formula, symmetry, system, functional, result
SrTc2Ge2, Imma, -, DFT (r2SCAN), logarithmic mean energy of the phonons that couple in r2SCAN 13.1 meV; London penetration depth without defects in r2SCAN 78 nm; coherence length without defects in r2SCAN 429 nm; spread of the superconducting gap over the Fermi surface in r2SCAN 131 %; product of λ and the phonons' mean square energy in r2SCAN 152 meV²; thermodynamic critical field at 0 K 8 mT
MgAgSn, F-43m, -, DFT (r2SCAN), energy of formation -0.15 eV per atom
ScInSb2B3N3Te6, P3, (0001)-oriented surface, r2SCAN+rVV10, surface energy 0.15 J/m²
Sn2Sb, I4_1/amd, (1 1 6)-oriented surface, r2SCAN+rVV10, surface energy 0.57 J/m²
TiNF, Pmmn, -, "HSE06, without spin-orbit coupling", theoretical band gap in the photodiode 1.71 eV
Lu2Cu3Zn8Al6, R-3m, -, DFT (r2SCAN), theoretical band gap 0.00 eV
Mg3BeSe4, I-42m, -, hybrid DFT (HSE06), theoretical least direct gap 3.73 eV; density 3.47 g/cm³
Ba2AuBi, Fm-3m, -, "strained cells' levels (r2SCAN, without spin-orbit coupling)", electrons' deformation potential 2.9 eV
Y2NH2, P-3m1, -, r2SCAN+D4, bulk modulus 121 GPa
huttonite (ThSiO4), -, -, hybrid DFT (HSE06), theoretical least direct gap 7.02 eV
MnFe2TiO6, Pna2_1, -, r2SCAN+U, density 4.57 g/cm³; energy above competing phases 56 meV/atom
AlSbO4, P2/c, (1 1 -1)-oriented surface, DFT (r2SCAN), ionization potential 7.43 eV
Tl2SnTeS2, Pnma, -, r2SCAN+rVV10, density 6.56 g/cm³; energy above competing phases 36 meV/atom; cohesive energy 3.22 eV/atom
PbGaSbO6, P4_2nm, -, DFT (r2SCAN), net moment 0.00 μB per atom
TaW2B, Pmmn, -, DFT (r2SCAN), net moment 0.00 μB per atom
K6CaCl8, Fm-3m, temperature: 300, Boltzmann equation in the hybrid HSE06, "mean width of the phonons, as a share of their frequency, at 300 K by the Boltzmann equation in HSE06 5.28 %"
TaV3O7, P1, -, r2SCAN+U, largest atomic moment 1.53 μB; magnetisation 0.00 T; lead of parallel spins over the best other order -12 meV per magnetic atom
CaAgI3, C2/m, -, DFT (r2SCAN), net moment 0.00 μB per atom
Sc3O2N, P-3m1, -, r2SCAN with the coupling to phonons, Sommerfeld coefficient γ in r2SCAN 7.25 mJ/(mol K²)
TiNbO3N, C2/m, -, r2SCAN+U, density 4.57 g/cm³; energy above competing phases 56 meV/atom
Rb2Ba4Sn7Sb2O24, P-1, -, DFT (r2SCAN), net moment 0.00 μB per atom
GaAlN2, Pmc2_1, -, DFT (r2SCAN), volume 10.9 Å³ per atom
In2Ta4MoSe10, P-3m1, -, rev-vdW-DF2, volume 22.6 Å³ per atom
TiWNi6, P-6m2, -, DFT (r2SCAN), energy of formation -0.24 eV per atom